## pristine Ru(0001), reaction Hf(NMe2)4 → Hf(NMe2)3* + NMe2* (Hf(NMe2)4 = tetrakis(dimethylamido)hafnium) at a full inhibitor layer of acetic acid (bound by AcOH → C2H3O2* + ½ H2; 7.6 per nm²), 1.57 nm² cell, gas at 10 Pa
transition-state theory on rev-vdW-DF2//r2SCAN+rVV10 results
remark: not checked against measurements; from a constrained structure, not a true saddle; the inhibitors move aside, over an unknown barrier; with estimated vibrations
common logarithm of the forward reaction rate coefficient (per second, from the adsorbed state) at 250 °C: -42.8

## methylated amorphous SiO2 (a model of SiOCH), with 2.8 Si-CH3 and 1.4 OH per nm², carrying the product of O-H* + Ru(C6H6)(chd) → O-Ru(C6H6)(chd·H)*, reaction Ru(C6H6)(chd·H)* + H2 → RuH(C6H6)* + chd·H2, 1.45 nm² cell, gas at 10 Pa
transition-state theory on ωB97M-V//r2SCAN+rVV10 results
remark: not checked against measurements; a lower path may exist; an unconfirmed saddle; one patch of a glass that a learned potential made; the saddle may be that of another motion; the slab may have a lower form; with estimated vibrations
common logarithm of the forward reaction rate coefficient (per second, from the adsorbed state) at 250 °C: -3.6

## pristine Cu(111), reaction HBpin → C6H12BO2* + H* (by C-H scission; HBpin = pinacolborane), 0.88 nm² cell, gas at 10 Pa
transition-state theory on rev-vdW-DF2//r2SCAN+rVV10 results
remark: this method missed its lab check on sticking probabilities; with estimated vibrations
common logarithm of the forward reaction rate coefficient (per second, from the adsorbed state) at 250 °C: 0.1

## a-Si3N4 with 4.3 NH2/nm² and 4.3 NH/nm², reaction [C2H3O2]* + MoOF4 → F* + [C2H3O2]MoOF3 at a full inhibitor layer of acetic acid (bound by AcOH + NH2* → C2H3O2* + NH3; 4.3 per nm²), less one molecule per cell,, 1.16 nm² cell, gas at 10 Pa
transition-state theory on rev-vdW-DF2//r2SCAN+rVV10 results
remark: not checked against measurements; from a constrained structure, not a true saddle; its edge-sharing tetrahedra may be unusually reactive; one patch of a glass that a learned potential made; the slab has a lower form; with estimated vibrations
common logarithm of the forward reaction rate coefficient (per second, from the adsorbed state) at 400 °C: -0.2

## amorphous Al2O3 with 7.2 OH per nm², reaction O-H* + Ru(tmm)(CO)3 → O-Ru(CO)3(tmm·H)* (Ru(tmm)(CO)3 = tricarbonyl(trimethylenemethane)ruthenium) at a full inhibitor layer of acetylacetone (enol) (bound by Hacac + OH* → C5H7O2* + H2O; 3.6 per nm²), 1.11 nm² cell, gas at 10 Pa
transition-state theory on ωB97M-V//r2SCAN+rVV10 results
remark: not checked against measurements; a higher saddle may lie on the way; a surface atom is drawn up, over an unknown barrier; an unconfirmed saddle; one patch of a glass that a learned potential made; the slab has a lower form; with estimated vibrations
common logarithm of the forward reaction rate coefficient (per second, from the adsorbed state) at 250 °C: -13.7

## pristine W(110), reaction CF3C2H4SH → C3H4F3S* + H* (by C-H scission), 1.13 nm² cell, gas at 10 Pa
transition-state theory on optB88-vdW//r2SCAN+rVV10 results
remark: r2SCAN+rVV10 missed its lab check on sticking probabilities; with estimated vibrations
common logarithm of the forward reaction rate coefficient (per second, from the adsorbed state) at 250 °C: 6.2

## amorphous HfO2 with 6.7 OH/nm², reaction HfCl4 → HfCl3* + Cl* at a full inhibitor layer of bis(dimethylamino)dimethylsilane (bound by SiMe2(NMe2)2 + H* → SiC4H12N* + C2H7N; 1.7 per nm²), 1.19 nm² cell, gas at 10 Pa
transition-state theory on optB88-vdW//r2SCAN+rVV10 results
remark: not checked against measurements; includes a rearrangement of the surface; one patch of a glass that a learned potential made; with estimated vibrations
common logarithm of the forward reaction rate coefficient (per second, from the adsorbed state) at 250 °C: 1.2

## amorphous Ta2O5 with 4.7 OH/nm², reaction Ru(EtCp)2 → Ru(EtCp)* + EtCp* (Ru(EtCp)2 = bis(ethylcyclopentadienyl)ruthenium), 1.27 nm² cell, gas at 10 Pa
transition-state theory on optB88-vdW//r2SCAN+rVV10 results
remark: r2SCAN+rVV10 missed its lab check on sticking probabilities; a lower path may exist; one patch of a glass that a learned potential made; the slab has a lower form; with estimated vibrations
common logarithm of the forward reaction rate coefficient (per second, from the adsorbed state) at 250 °C: -15.5

## amorphous TiO2 with 4.1 OH per nm², reaction [C2H3O2]* + HfCl4 → Cl* + [C2H3O2]HfCl3* at a full inhibitor layer of acetic acid (bound by AcOH + OH* → C2H3O2* + H2O; 4.1 per nm²), less one molecule per cell,, 1.46 nm² cell, gas at 10 Pa
transition-state theory on rev-vdW-DF2//r2SCAN+rVV10 results
remark: not checked against measurements; one patch of a glass that a learned potential made; with estimated vibrations
common logarithm of the forward reaction rate coefficient (per second, from the adsorbed state) at 250 °C: 4.6

## pristine Mo(110), reaction nPrCOOH → C4H7O2* + H* (by C-H scission; nPrCOOH = butanoic acid), 1.12 nm² cell, gas at 10 Pa
transition-state theory on optB88-vdW//r2SCAN+rVV10 results
remark: r2SCAN+rVV10 missed its lab check on sticking probabilities; with estimated vibrations
common logarithm of the forward reaction rate coefficient (per second, from the adsorbed state) at 250 °C: 8.2